Computed values

We ran r²SCAN+rVV10 with HSE06 band edges on R3̄m TlSbTe₂(101̄4)/P4̄m2 Si₃Ge(112) [diamond structure (110)] and found that its valence offset (film less substrate) is 0.0278 eV and its conduction offset (film less substrate) is -0.686 eV.
When an Im3̄m Li(100)/Fm3̄m PrH₂(110) stack, lattice match 4 is calculated with r²SCAN+rVV10, the work of separation is 1.06 J/m², the shortest distance across is 1.84 Å and the contact potential is 1.28 eV.